Computed values

formula, space group, theory, total magnetic moment per atom [μ_B/atom]
Ga3Co4Ge, P4/mmm, DFT (LDA), 0.14